Within GGA-PBEsol, Sn_Ge (site 2 of 5) in CGe₅Si₆ (space group Pm, #6) (1-in-20 replacement) is found to have a density of states within about 0.4 eV of the Fermi energy of 0.107 states/eV per atom.
Within N12, orthorhombic Pt₃Si is found to have a density of states within about 0.4 eV of the Fermi energy of 0.324 states/eV per atom.
Au₄TiZn₃ (space group P4/mmm, #123) was studied in N12, where its density of states within about 0.4 eV of the Fermi energy equals 0.531 states/eV per atom.
antiperovskite InNSc₃ (space group Pm3̄m, #221) was studied in BLYP, where its density of states within about 0.4 eV of the Fermi energy equals 0.476 states/eV per atom.
Within r²SCAN+SOC, In₂La₆O (space group Fm3̄m, #225) is found to have a density of states within about 0.4 eV of the Fermi energy of 1.004 states/eV per atom.
Within rev-vdW-DF2, Sb_As in AsCa₂NZn (space group P4/mmm, #123) (1-in-6 replacement) is found to have a density of states within about 0.4 eV of the Fermi energy of 0.118 states/eV per atom.
Within r²SCAN+SOC, Nb_Ta (site 3 of 3) in Mo₄Ta₅ (space group P3̄m1, #164) (1-in-20 replacement) is found to have a density of states within about 0.4 eV of the Fermi energy of 0.791 states/eV per atom.
Zn substituting for Mo in WC-type MoN (space group P-6m2) (12.5% Zn) was studied in PBEsol+SOC, where its density of states within about 0.4 eV of the Fermi energy equals 0.443 states/eV per atom.
BRu₆ScTi (space group F4̄3m, #216) was studied in r²SCAN, where its density of states within about 0.4 eV of the Fermi energy equals 1.137 states/eV per atom and its alloy formation enthalpy from the Fm3̄m parent compounds Sc₂Ru₆B and Ti₂Ru₆B equals 9.624 meV/atom.
Within HSE, a neutral V-on-Mo antisite (next to 4 Ge, 8 Mo and 2 V) in VMo5Ge2 (space group P-4m2) (32-atom cell) is found to have a density of states within about 0.4 eV of the Fermi energy of 0.427 states/eV per atom.
Within optB88-vdW, Ta_Ti in Au₃Ni₂Ti₃ (space group P6̄2m, #189) (1-in-9 replacement) (remark: doubtful: the average over energy may be far from the value at the Fermi level itself, and can even change the other way) is found to have a density of states within about 0.4 eV of the Fermi energy of 0.946 states/eV per atom.
Within HSE, Oᵢ[0] in CIn₂OY₆ (space group Fm3̄m, #225) (supercell of 30 atoms) is found to have a density of states within about 0.4 eV of the Fermi energy of 0.359 states/eV per atom.